Computed values

We ran r2SCAN+rVV10 on an M-phase (P21/c) Hf0.5Zr0.5O2 (111) film with 5 layers of metal ions and vacuum on both sides (alternately stacked Hf and Zr planes, 1 × (3 O removed, 2 N put in their place) per side per 49 Å² cell) (remark: not checked against measurements; the k-mesh can miss a band edge) and found that its electron affinity (E_vac − bulk E_C), higher-E_vac face is 2.33 eV and its electron affinity from the bulk CBM at the surface with the lower vacuum level is 2.24 eV.
We ran one-shot HSE06 on r2SCAN+rVV10 orbitals and geometries on a free-standing (211) slab of antipolar orthorhombic (Pbca) ZrO2 with 3 cation layers (indices based on a 10.1 × 5.3 × 5.1 Å unit cell, bare surfaces) (remark: not checked against measurements; the k-mesh can miss a band edge) and found that its χ (bulk CBM, two-surface average) is 2.62 eV.
We ran r2SCAN+rVV10 on a free-standing (110) film of 8 cation layers cut from polar orthorhombic (Pca21) HfO2 (polar axis c, with 2 × (O replaced by 2 F) on each face per 36 Å² cell) (remark: not checked against measurements; the k-mesh can miss a band edge) and found that its χ (bulk CBM, two-surface average) is 4.72 eV.
We ran one-shot HSE06 on r2SCAN+rVV10 orbitals and geometries on a free-standing (001) film of 6 cation layers cut from anatase (I41/amd) TiO2 (2×2 cell, with 1 NH3 taken up on each face per 57 Å² cell) (remark: not checked against measurements; sensitive to the arrangement of H; one-shot gaps come out too wide in this compound; the k-mesh can miss a band edge) and found that its χ (bulk CBM, two-surface average) is 4.74 eV.
We ran one-shot HSE06 on r2SCAN+rVV10 orbitals and geometries on an unsupported (100) thin film of β-phase (C2/m) Ga2O3 with a thickness of 6 cation layers (hkl for a 12.2 × 3.0 × 5.8 Å cell, 2×1 in-plane cell, +2 NH3 per face per 35 Å²) (remark: not checked against measurements; some molecules are loosely bound and turn easily; sensitive to the arrangement of H; the k-mesh can miss a band edge) and found that its χ (bulk CBM, two-surface average) is 1.92 eV.